Computed values

Hf₃Ir₂Mn in Cmmm, no. 65 / r2SCAN / unscreened intraband plasma energy: 4.69 eV / smallest eigenvalue of the unscreened plasma frequency tensor: 3.32 eV / energy of the lowest plasmon mode: 16.33 eV / absorptance averaged over the solar spectrum in the opaque limit: 46 % / visible transmittance T_vis at a film thickness of 10 nm: 19 % / width of the photon-energy range with hyperbolic dispersion: 0.00 eV
AgBr₃H₄N in P4̄m2, no. 115 / r2SCAN / unscreened intraband plasma energy: 3.11 eV / energy of the lowest plasmon mode: 2.21 eV / width of the transparency window above the plasmon: 2.55 eV / −Re(ε)/Im(ε) at a wavelength of 633 nm: 0.33 / absorptance averaged over the solar spectrum in the opaque limit: 60 % / visible transmittance T_vis at a film thickness of 10 nm: 89 %
Ba₂CuPt₃Si₄ in P4̄m2, no. 115 / r2SCAN / unscreened intraband plasma energy: 4.40 eV / smallest eigenvalue of the unscreened plasma frequency tensor: 3.19 eV / energy of the lowest plasmon mode: 12.53 eV / −Re(ε)/Im(ε) at a wavelength of 633 nm: 0.63 / absorptance averaged over the solar spectrum in the opaque limit: 39 % / visible transmittance T_vis at a film thickness of 10 nm: 37 %
InMgNa₂ in F4̄3m, no. 216 / r2SCAN / unscreened intraband plasma energy: 5.00 eV / energy of the lowest plasmon mode: 9.63 eV / −Re(ε)/Im(ε) at a wavelength of 633 nm: 0.35 / absorptance averaged over the solar spectrum in the opaque limit: 35 % / visible transmittance T_vis at a film thickness of 10 nm: 18 % / absorptive part ε_2 of the interband dielectric function averaged from 800 to 2500 nm: 13
B₂Co₅SiZn₂ in P4/mbm, no. 127 / r2SCAN / unscreened intraband plasma energy: 2.80 eV / smallest eigenvalue of the unscreened plasma frequency tensor: 2.39 eV / energy of the lowest plasmon mode: 17.85 eV / −Re(ε)/Im(ε) at a wavelength of 633 nm: 0.09 / absorptance averaged over the solar spectrum in the opaque limit: 46 % / visible transmittance T_vis at a film thickness of 10 nm: 32 %
AuCu₄Pt in Immm, no. 71 / r2SCAN / unscreened intraband plasma energy: 6.13 eV / smallest eigenvalue of the unscreened plasma frequency tensor: 5.81 eV / energy of the lowest plasmon mode: 13.37 eV / −Re(ε)/Im(ε) at a wavelength of 633 nm: 0.41 / absorptance averaged over the solar spectrum in the opaque limit: 34 % / visible transmittance T_vis at a film thickness of 10 nm: 22 %
Ge₃Ni₄PtY₂ in P4̄m2, no. 115 / r2SCAN / unscreened intraband plasma energy: 4.44 eV / smallest eigenvalue of the unscreened plasma frequency tensor: 3.08 eV / energy of the lowest plasmon mode: 15.71 eV / −Re(ε)/Im(ε) at a wavelength of 633 nm: 0.30 / absorptance averaged over the solar spectrum in the opaque limit: 39 % / visible transmittance T_vis at a film thickness of 10 nm: 31 %
CaSrZn₂ in Pmc2₁, no. 26 / r2SCAN / unscreened intraband plasma energy: 3.79 eV / smallest eigenvalue of the unscreened plasma frequency tensor: 2.56 eV / energy of the lowest plasmon mode: 9.97 eV / −Re(ε)/Im(ε) at a wavelength of 633 nm: 1.3 / absorptance averaged over the solar spectrum in the opaque limit: 29 % / visible transmittance T_vis at a film thickness of 10 nm: 49 %